Formula, Space group, Case, Functional, Remark, Result
SiH2Br2, C2/c, at 4 GPa, PBEsol+D3(BJ), doubtful, hole mass (harmonic mean over directions) 1.278 m_e
AgInS2O8, "C2/m, #12", -, mTASK, -, median energy of the optical transitions 14.15 eV
Sc5CuSe6S2, "R3m, #160", (0001) in-plane biaxial strain of +0.5%, DFT (r2SCAN), -, calculated band gap 1.18 eV
CuCdHgGaS4, "I-4, #82", -, GW (G0W0@HSE06), -, calculated smallest direct gap 1.449 eV
La2Y3LuO9, "P3m1, #156", -, SevenNet-l3i5 (machine-learned potential), -, lowest optical phonon at the zone centre (negative if imaginary) 47.59 cm⁻¹
Ir2Pt3Cu2, "R3m, #160", -, DFT (r2SCAN), -, density of states within about 0.2 eV of the Fermi level 1.036 states/eV per atom
LaRhPdSbAs, P4/nmm, -1.5% biaxial strain in the (001) plane, DFT (PBEsol), -, volume 19.9 Å³ per atom
FeNi7B4, "Cmm2, #35", -, HSE12, -, calculated band gap 0.00 eV
BaAg2Si, "P63/mmc, #194", -, hybrid DFT (HSE06), -, density of states within about 0.2 eV of the Fermi level 0.291 states/eV per atom
Co2WSi3, "P-4m2, #115", -, DFT (PBEsol), -, volume 13.3 Å³ per atom
RaAs2O6, "P-31m, #162", -, DFT (PBEsol), -, shear modulus (Hill average) 53.84 GPa; Young's modulus (Hill average) 139.3 GPa; elastic constant C11 238.5 GPa; elastic constant C12 92.92 GPa; elastic constant C13 56.22 GPa
CoRuSb2, "P21/m, #11", -, PET-OMat-S (machine-learned potential), -, shear modulus (Hill average) 61.41 GPa; Young's modulus (Hill average) 158.8 GPa; Poisson's ratio (Hill average) 0.293; longitudinal speed of sound in a polycrystal 4.739 km/s; transverse speed of sound in a polycrystal 2.565 km/s; elastic Debye temperature 325.5 K